Simulation summary

With HSE, we obtain for Er_Mo in 2H-molybdenum ditelluride (P63/mmc, No. 194) a nearest-neighbor Er-Te distance (charge state 0) of 2.91 angstrom, an off-center displacement of Er (charge state 0) of 0.01 angstrom, a nearest-neighbor Er-Te distance (charge state -1) of 2.90 angstrom, an off-center displacement of Er (charge state -1) of 0.05 angstrom, a nearest-neighbor Er-Te distance (charge state -2) of 2.90 angstrom and an off-center displacement of Er (charge state -2) of 0.05 angstrom.
With harmonic transition-state theory on r2SCAN+rVV10//rev-vdW-DF2, we obtain for Si3H8* → SiH3SiHSiH3* + H* on Ni/Si-terminated NiSi(111) with 2.6 preadsorbed PF3 per nm² (1.16 nm² of surface per periodic cell) (remark: the same calculation in rev-vdW-DF2 missed its lab check on clean surfaces' barriers; any barrier to entering the layer is left out) a log10(s_r) at 300 °C, with s_r the reactive sticking coefficient without blocking by the layer of -1.1.
With HSE06 (partly with r2SCAN force constants) + T-matrix and Boltzmann transport, we obtain for Co_B in boron nitride (F-43m, No. 216) (charge q = 0, 2S = 2, n_def = 1×10²⁰ cm⁻³) (remark: the same calculation in r2SCAN missed its lab check; leaves out scattering by the defect's spin or reorientation; rough, as its electronic state depends on the k-points; the force constants are rough) an average inverse relaxation time for phonon-defect scattering at 3 THz (mass term only) of 0.38 ns⁻¹, an average inverse relaxation time for phonon-defect scattering at 4 THz (mass term only) of 1.4 ns⁻¹, an average inverse relaxation time for phonon-defect scattering at 6 THz (mass term only) of 13 ns⁻¹, an average inverse relaxation time for phonon-defect scattering at 8 THz (mass term only) of 140 ns⁻¹, an average inverse relaxation time for phonon-defect scattering at 12 THz (mass term only) of 160 ns⁻¹ and an average inverse relaxation time for phonon-defect scattering at 16 THz (mass term only) of 69 ns⁻¹.
Calculations on an O atom (bonded to 3 Hf at 2.01 to 2.07 Å; 2.1 Å from the defect's centre; 3.0 Å into the amorphous HfO2 from the interface) at interstitial H (charge -1; 2.9 Å into the amorphous HfO2 from the interface) in a stack of amorphous HfO2 on amorphous SiO2 with HSE06 ΔSCF (remark: atoms' shifts narrowly missed their lab check; one small model of the interface; includes a wider rearrangement of the stack) yield an O 1s chemical shift from the average binding energy in the bulk-like region of the amorphous HfO2 in the absence of the defect of -0.55 eV.
Calculations on 2H-stacked MoTe2 (P63/mmc) in which oxygen substitutes for 2.08% of the tellurium atoms (impurity density 5.4×10²⁰ cm⁻³) (periodically doped bulk layered solid, neutral dopants, cell held at the pristine r2SCAN+rVV10 size and shape, no spin-orbit interaction) with TASK on r2SCAN+rVV10 geometries (remark: not checked against measurements) yield an energy of the K conduction valley above the CBM, undoped host of 0.027 eV, a Δ(E_K − E_CBM) of the conduction valley at K on doping of -0.097 eV, a depth of the valence valley at K below the valence band edge in the undoped host of 0.040 eV and a change on doping in the depth of the valence valley at K below the valence band edge of 0.101 eV.
With harmonic transition-state theory on RPBE//rev-vdW-DF2, we obtain for the formation of 2 SiH3* from Si2H6* on Mo(321) at a precoverage of 3.6 N(CH3)2 nm⁻² (1.11 nm² of surface per periodic cell) (remark: the layer rearranges into a higher form than its reference, and a lower one may exist; getting through the layer probably has a higher barrier; only an estimate, as no saddle converged) a log10(s_r) at 300 °C, with s_r the reactive sticking coefficient without blocking by the layer of -20.8.
Calculations on an O atom (neighbours In at 2.06 Å (which has 5 O), Zn at 2.07 Å (5 O), In at 2.19 Å (6 O), In at 2.55 Å (6 O)) in InGaZnO4 quenched into the amorphous state at 3 K ps⁻¹ (defect-free quenched configuration #6, spectral broadening 1 eV, measured ZnO peak used as the energy calibration standard) with r2SCAN with half a core hole (remark: such values missed their lab check; a learned potential made the glass) yield an O K-edge XANES onset energy at σ = 0.25 Mb of 531.30 eV, an intensity-weighted mean energy of the O K-edge absorption (528–548 eV) of 538.32 eV, a position of the 1st of 4 absorption peaks at the O K edge of 534.1 eV, an energy of the 2nd of 4 maxima in the oxygen K-edge X-ray absorption spectrum of 536.6 eV, a photon energy at the 3rd of 4 O K-edge absorption maxima of 542.6 eV and a photon energy of the 4th of 4 absorption maxima at the oxygen K edge of 544.2 eV.
Calculations on the Mg_Si-N_C associate in 4H-silicon carbide (global-minimum configuration found for each charge state) with DD-r2SCAN (remark: not checked against measurements) yield a relaxation volume ΔV_rel of the 0 charge state of 4.2 Å³, a dE_f/dε for biaxial strain in the (001) plane, tension positive, q = 0 of -121 meV/%, a strain sensitivity of the defect formation energy under [100] uniaxial tensile stress, signed minimum over orientations (q = 0) of -82 meV/% and a rate of change of the formation energy with uniaxial-stress tensile strain along [100], q = 0, highest value over orientations of -4 meV/%.
Calculations on the gas-phase oxidative addition Rh(EtCp) + HI → RhH(EtCp)I with ωB97X-D3(BJ) yield a q(Rh) (Hirshfeld, product) of 0.26 e.
With HSE, we obtain for Zn_Sn in rutile tin dioxide (net magnetization 2 μB (q = 0), 1 μB (q = -1)) (remark: the same atoms are lower as another defect) a (1−/0) CTL above the VBM of 0.99 eV and a (1−/0) CTL below the CBM of 1.87 eV.
With r2SCAN+rVV10, we obtain for a freestanding (001)-oriented antipolar Pbca ZrO2 thin film with a thickness of 6 cation layers (planes indexed in a 10.1 × 5.3 × 5.1 Å lattice, bare surfaces, 2 gadolinium replacing zirconium and 1 oxygen vacancy per 53 Å² cell, dopants in the middle of the film) (remark: not checked against measurements; the doped film is only metastable; includes a rearrangement of a face) an E_sol vs. Gd2O3 (bixbyite, consumed) and ZrO2 (monoclinic, released) of 0.314 eV per Gd and a magnitude of the change in the vacuum-level step ΔE_vac due to doping of 0.43 eV.
Calculations on the conversion of NH2OH and SiH3(GeH3) to SiH2(GeH3)(ONH2) and H2 in an aqueous medium (solutes in molecular (undissociated) form, 1 M in pure water, implicit solvation only) with ωB97M-V/C-PCM//B3LYP-D4 (remark: checked against only a few measurements) yield a ΔG_rxn at 25 °C of -45.5 kJ/mol.
Calculations on a layer of atomic H on the Cu(100) surface (15.4 H/nm²) with BEEF-vdW on rescaled rev-vdW-DF2 geometries (remark: the same calculation in rev-vdW-DF2 missed its lab check on pure metals) yield an E_ads per H atom (reference ½ H2 gas, exothermic < 0) of 0.20 eV.
Calculations on a Ga atom (bonded to 4 O; 3.15 Å from the defect) at an O vacancy holding one H (charge -1; as H on metal; the missing O was bonded to 2 In, 1 Ga and 1 Zn; nearest metals In at 2.0 Å, In at 2.2 Å, Zn at 2.5 Å, Ga at 3.0 Å and Zn at 3.1 Å) in amorphous In-Ga-Zn-O (In:Ga:Zn = 2:1:3) with LAK on r2SCAN geometries (remark: such values missed their lab check; a learned potential made the glass; metals trap two of the electrons, and in HSE06 such forms are almost never as stable as charge +1) yield a ⁷¹Ga quadrupolar coupling constant C_Q of 19.0 MHz.
With harmonic transition-state theory on RPBE//rev-vdW-DF2, we obtain for Al(CH3)3_ads → Al(CH3)2_ads + CH3_ads on CuAl2(001) (θ phase, Al termination, 6.8 preadsorbed I/nm²) (1.46 nm² of surface per periodic cell) (remark: the surface itself rearranges; the layer rearranges into a higher form than its reference, and a lower one may exist; only an estimate, as no saddle converged; the reactant is unbound in this method, so this means little) a log10 of the rate constant of the forward reaction in s⁻¹ at 200 °C of -3.0, a log10 of the rate constant of the forward reaction in s⁻¹ at 300 °C of -0.7 and a log10 of the rate constant of the forward reaction in s⁻¹ at 400 °C of 1.0.
Calculations on diffusion of the pair of substitutional Zr and a vacancy on Ru sites along the Σ3 (112)[1-10] symmetric tilt grain boundary in CsCl-type RuAl with GGA-PBEsol (remark: not checked against measurements) yield an E_segr vs the same defect in bulk RuAl (<0 = bound) of -1.21 eV.